First-principles data

Within vdW-DF2, substitutional Pd on the Pt site in Pt2Sn (space group I4/mmm) (1/16 substitution) is found to have a density of states within about 0.4 eV of the Fermi level of 0.357 states/eV per atom.
Within r2SCAN, a neutral missing N atom in ScHfN2 (space group P6_3/mmc) (32-atom simulation cell) is found to have a density of states within about 0.4 eV of the Fermi level of 0.282 states/eV per atom.
Within r2SCAN, a neutral Cu-on-Mg antisite in SrMgCu2Si2 (space group P-3m1) (24-atom simulation cell) is found to have a density of states within about 0.4 eV of the Fermi level of 0.392 states/eV per atom.
Within HSE06, SrTcO3 (space group C2/m) is found to have a computed smallest direct gap of 1.583 eV.
Within r2SCAN, the (1 0 0) surface of InAu2Sb (space group Pmmn) (4.3 Å slab) (remark: doubtful: it includes the strain energy of another functional's geometry) is found to have a surface energy of 0.6 J/m².
A (110) slab of Sr4Mg3 (thickness ≈ 9 Å) was studied in SG4, where its work function equals 2.7 eV.
The (0 0 1) surface of TaV2N (space group C2/m) (11.3 Å slab) was studied in AM05 (remark: doubtful: it includes the strain energy of another functional's geometry), where its surface energy equals 4.0 J/m².
Within r2SCAN+rVV10, substitutional Pb on the Tl site in Tl2PdCl3Br (space group Amm2) (1/8 substitution) is found to have a substitution energy of 0.1 eV.
Within r2SCAN+rVV10, substitutional S on the I site (2-fold site) in KYIn2I6 (space group R3) (1/18 substitution) is found to have a net spin moment of the cell of 1 μB and a largest spin moment on one atom of 0.233 μB.
A neutral Ba-on-Pb antisite in BaPbSn2O6 (space group Pmm2) (40-atom host supercell, chemical potentials taken from the elemental phases) was studied in LDA (remark: doubtful: it includes the strain energy of another functional's geometry), where its defect formation energy equals -4.4 eV.
Substitutional Se on the P site in BaPdCu5P2 (space group P4/mmm) (1/8 substitution) was studied in HSE06, where its density of states within about 0.4 eV of the Fermi level equals 0.171 states/eV per atom.
Within vdW-DF2, Mg3La3Cu3As5P (space group P31m) (remark: doubtful: it includes the strain energy of another functional's geometry) is found to have an energy of mixing from MgLaCuP2 and MgLaCuAs2 in the P3m1 structure of 5.080 meV/atom.
A neutral Pd-on-Zn antisite in ZrPd6Zn (space group P4/mmm) (32-atom simulation cell) was studied in r2SCAN, where its mean outward shift of the defect site's first shell of neighbours equals 0.019 Å and its largest shift of a host atom equals 0.026 Å.
A neutral missing W atom in Ta2NbWS8 (space group P3m1) (48-atom simulation cell) was studied in LDA (remark: doubtful: the cells may differ in a second way, such as a distortion that only some of them made, so their differences needn't come from the stated change), where its density of states within about 0.4 eV of the Fermi level equals 0.651 states/eV per atom.
tetragonal perovskite SrZrO3 was studied in HSE06, where its computed band gap equals 5.2 eV.
The (1 0 1) surface of Nb4CrSi3 (space group I4/mcm) (4.4 Å slab) was studied in PBEsol, where its surface energy equals 2.5 J/m².
A neutral Cu-on-S antisite in Cu2ZnGeS2Se2 (space group Fmm2) (40-atom cell, from the pure elements) was studied in HSE06 (remark: doubtful: it includes the strain energy of another functional's geometry), where its defect formation energy equals 3.2 eV.
Within r2SCAN, a neutral Pb vacancy (next to 3 S and 3 Se) in Pb4S2SeTe (space group P-1) (32-atom cell, from the pure elements) is found to have a defect formation energy of 2.5 eV.
A neutral Cu-on-Ag antisite in MgAgCu2 (space group I-4m2) (32-atom host supercell, chemical potentials taken from the elemental phases) was studied in PET-OMat-S (machine-learned potential), where its defect formation energy equals 0.1 eV.
PtAu4Ag4 (space group I4/mmm) was studied in PET-OMat-S (machine-learned potential), where its volume equals 18 Å³ per atom.
Substitutional As on the Cu site in Cu3Au-type PdCu3 (As doping level: 3.7%) was studied in PBEsol, where its density of states within about 0.4 eV of the Fermi level equals 0.329 states/eV per atom.
Within PBEsol, BaYLiSe3 (space group P2_1/m) is found to have a mean electron mass of 0.43 electron masses.
Substitutional In on the Zn site in Mn3Pd4Zn (space group I4/mmm) (1/4 substitution) was studied in optPBE-vdW (remark: doubtful: it includes the strain energy of another functional's geometry), where its substitution energy equals 0.2 eV.
A neutral Mo vacancy in ScMo2Fe9 (space group R-3m) (36-atom cell, from the pure elements) was studied in PBEsol, where its defect formation energy equals 3.3 eV.